We ran r2SCAN+U+rVV10 on NiCo3O8 (R-3m) (at 300 K) and found that its median MFP of heat-carrying phonons is 150 nm, its median vg of heat-carrying phonons is 5.1 km/s and its median lifetime of heat-carrying phonons is 25 ps. We ran r2SCAN+rVV10 on monoclinic yttrium sesquitelluride (Y2Te3) (C2/m, #12) (T = 600 K) and found that its median MFP of heat-carrying phonons is 25 nm, its median vg of heat-carrying phonons is 1.7 km/s and its median lifetime of heat-carrying phonons is 12 ps.